MoVTaSi<sub>6</sub> (No. 3), +1.2% biaxial strain parallel to (001) by GGA-PBE → density of states within about 0.2 eV of the Fermi energy 0.430 states/eV per atom, strain energy per atom 5.336 meV per atom, average in-plane normal stress (+ tensile, − compressive) 5.109 GPa
α-zirconium (No. 194), 4 GPa by DFT-LDA → density of states within about 0.2 eV of the Fermi energy 1.023 states/eV per atom, ⟨v<sub>F</sub>⟩ 3.666 10⁵ m/s
SnCuO<sub>2</sub> (No. 99), -3% uniaxial strain parallel to [100] by DFT-LDA → density of states within about 0.2 eV of the Fermi energy 0.345 states/eV per atom, ⟨v<sub>F</sub>⟩ 3.911 10⁵ m/s, longitudinal stress in uniaxial tension (+) or compression (−) -4.260 GPa
AuLuGe (No. 186), +0.5% uniaxial strain parallel to [0001] by GGA-PBE (remark: doubtful) → density of states within about 0.2 eV of the Fermi energy 0.149 states/eV per atom
Ni<sub>3</sub>PtSi<sub>4</sub> (No. 6), lattice fixed to that of PtNi<sub>3</sub>Ge<sub>4</sub> by AM05 → density of states within about 0.2 eV of the Fermi energy 0.310 states/eV per atom
hafnium monosilicide (No. 65), lattice fixed to that of TiSi by r²SCAN (remark: doubtful) → density of states within about 0.2 eV of the Fermi energy 0.301 states/eV per atom
SnSeTe (No. 156) by DFT-LDA → density of states within about 0.2 eV of the Fermi energy 0.491 states/eV per atom, ⟨v<sub>F</sub>⟩ 5.982 10⁵ m/s
CdLi (No. 227), lattice fixed to that of LiAl by DFT-LDA → density of states within about 0.2 eV of the Fermi energy 0.285 states/eV per atom, ⟨v<sub>F</sub>⟩ 11.24 10⁵ m/s
NiCoMo<sub>2</sub>Si<sub>2</sub> (No. 166), -1.5% uniaxial strain parallel to [11-20] by GGA-PBEsol → density of states within about 0.2 eV of the Fermi energy 0.690 states/eV per atom, strain energy per atom 1.478 meV per atom, longitudinal stress in uniaxial tension (+) or compression (−) -1.911 GPa
Zn<sub>5</sub>AgNi<sub>4</sub> (No. 123), uniaxial [110] strain of +1.5%, laterally clamped by GGA-PBE → density of states within about 0.2 eV of the Fermi energy 0.358 states/eV per atom, strain energy per atom 1.514 meV per atom, longitudinal stress in uniaxial tension (+) or compression (−) 2.748 GPa
Ag2FBr (Amm2), at 12 GPa by optB88-vdW → density of states within about 0.2 eV of the Fermi energy 0.039 states/eV per atom
Hg<sub>2</sub>La (No. 191), -2% biaxial strain parallel to (0001) by revPBE → density of states within about 0.2 eV of the Fermi energy 0.840 states/eV per atom, ⟨v<sub>F</sub>⟩ 4.499 10⁵ m/s
VTaS<sub>5</sub> (No. 6), 7.5 GPa by GGA-PBE (remark: doubtful: it relaxed to a cell whose proportions differ from the given one's by over 8%) → density of states within about 0.2 eV of the Fermi energy 0.376 states/eV per atom
SnPbLi<sub>2</sub> (No. 123) by SCAN (remark: doubtful: the k-mesh, or the interpolation on it, may be too coarse) → density of states within about 0.2 eV of the Fermi energy 0.374 states/eV per atom, ⟨v<sub>F</sub>⟩ 10.74 10⁵ m/s
AgIn (P-6m2), +1.5% biaxial strain in the (0001) plane by r2SCAN+rVV10 → density of states within about 0.2 eV of the Fermi energy 0.280 states/eV per atom, ⟨v<sub>F</sub>⟩ 11.81 10⁵ m/s, average in-plane normal stress (+ tensile, − compressive) 1.640 GPa
Si<sub>5</sub>Ge<sub>2</sub>Sn<sub>3</sub> (No. 160), biaxially strained by -4.5% in the (0001) plane, cell otherwise fixed by GGA-PBE (remark: doubtful) → density of states within about 0.2 eV of the Fermi energy 0.211 states/eV per atom
Al<sub>2</sub>AgMn (No. 123), lattice fixed to that of MnNiAl<sub>2</sub> by GGA-PBE → density of states within about 0.2 eV of the Fermi energy 0.490 states/eV per atom, ⟨v<sub>F</sub>⟩ 3.795 10⁵ m/s, spin polarization ratio near the Fermi energy -55.66 %, largest local magnetic moment (spin contribution) 1.278 μB
Cu<sub>5</sub>Ni<sub>3</sub> (No. 10) by GGA-PBE (remark: doubtful) → density of states within about 0.2 eV of the Fermi energy 0.861 states/eV per atom
Ti<sub>6</sub>BSi<sub>2</sub> (No. 189) by GGA-PBE → density of states within about 0.2 eV of the Fermi energy 0.663 states/eV per atom
iron (No. 225) by GGA-PBE (remark: doubtful) → density of states within about 0.2 eV of the Fermi energy 1.612 states/eV per atom, ⟨v<sub>F</sub>⟩ 3.751 10⁵ m/s
Zr<sub>2</sub>Hf<sub>2</sub>C<sub>3</sub>N (No. 166), -3.6% biaxial strain parallel to (0001) by GGA-PBE → density of states within about 0.2 eV of the Fermi energy 0.170 states/eV per atom, strain energy per atom 58.16 meV per atom, average in-plane normal stress (+ tensile, − compressive) -21.40 GPa
Ga<sub>2</sub>Se<sub>2</sub>Te, nanosheet, lattice fixed to that of Sb<sub>2</sub>Se<sub>2</sub>Te by GGA-PBE (remark: doubtful) → density of states within about 0.2 eV of the Fermi energy 0.490 states/eV per atom
YHfRu2 (P4/mmm), -2.4% biaxial strain in the (001) plane by GGA-PBEsol → density of states within about 0.2 eV of the Fermi energy 0.417 states/eV per atom, ⟨v<sub>F</sub>⟩ 6.759 10⁵ m/s
layered perovskite Sr2MoO4 (I4/mmm), +1.6% biaxial strain in the (100) plane, other dimensions held by GGA-PBE → density of states within about 0.2 eV of the Fermi energy 0.365 states/eV per atom
In<sub>2</sub>CuCo (No. 187), 12 GPa by PW91 → density of states within about 0.2 eV of the Fermi energy 0.634 states/eV per atom
MoNb$_{2}$CN$_{2}$ (P$\bar{6}$m2, no. 187) by r²SCAN → density of states within about 0.2 eV of the Fermi energy 0.291 states/eV per atom
ZrGa2-type Al<sub>2</sub>Ti, +1.5% uniaxial strain parallel to [001] by GGA-PBEsol → density of states within about 0.2 eV of the Fermi energy 0.434 states/eV per atom, strain energy per atom 1.690 meV per atom, longitudinal stress in uniaxial tension (+) or compression (−) 2.375 GPa
WN (P63mc) by vdW-DF → density of states within about 0.2 eV of the Fermi energy 0.718 states/eV per atom, ⟨v<sub>F</sub>⟩ 3.775 10⁵ m/s
L12 TaRh3 (Pm-3m) by DFT-LDA → density of states within about 0.2 eV of the Fermi energy 0.525 states/eV per atom, ⟨v<sub>F</sub>⟩ 5.352 10⁵ m/s
Zr<sub>2</sub>Hf<sub>2</sub>CN<sub>3</sub> (No. 160) by r2SCAN+rVV10 → density of states within about 0.2 eV of the Fermi energy 0.271 states/eV per atom
NiCoPI (No. 156) by PW91 → density of states within about 0.2 eV of the Fermi energy 0.722 states/eV per atom, ⟨v<sub>F</sub>⟩ 2.984 10⁵ m/s
Heusler Pd<sub>2</sub>MnGe, +1.5% biaxial strain parallel to (001) by GGA-PBEsol → density of states within about 0.2 eV of the Fermi energy 0.514 states/eV per atom, ⟨v<sub>F</sub>⟩ 5.415 10⁵ m/s, spin polarization ratio near the Fermi energy -12.46 %, largest local magnetic moment (spin contribution) 3.764 μB, strain energy per atom 0.201 meV per atom, average in-plane normal stress (+ tensile, − compressive) 0.352 GPa